Computed values

crystal, space group, functional, result
NaLiTeF6, "P4_2nm, no. 102", DFT (r2SCAN), electron effective mass in the ab plane 3.8 m_e
C4H12F3FeN2O4S, "P-1, no. 2", r2SCAN+rVV10, me* along a 23 m_e
C6H13Cl2NO, "P-1, no. 2", r2SCAN+rVV10, me* (21° from [101]) 1.5 m_e; me* (24° from [10−1]) 4.3 m_e; electron effective mass at 24° from the normal to the ac plane 11 m_e
LiCu3O2, Ibam, DFT (r2SCAN), b-axis electron effective mass 0.19 m_e; conduction-band effective mass along c 0.30 m_e; me* along a 0.44 m_e
Cs2Zn2Si8O19, C2, DFT (r2SCAN), me* at 4° from a 0.49 m_e; b-axis electron effective mass 0.50 m_e; electron m* at 4° relative to the a–b plane normal 0.59 m_e
Li2MgZnF6, "R3, no. 146", DFT (r2SCAN), electron effective mass in the ab plane 0.63 m_e; conduction-band effective mass along c 0.61 m_e
Ra2H2Te, I4/mmm, r2SCAN+rVV10, electron effective mass in the ab plane 0.77 m_e; conduction-band effective mass along c 0.22 m_e
Cs2ZnSn, "Cmcm, no. 63", DFT (r2SCAN), me* along a 0.53 m_e; b-axis electron effective mass 0.65 m_e; conduction-band effective mass along c 1.5 m_e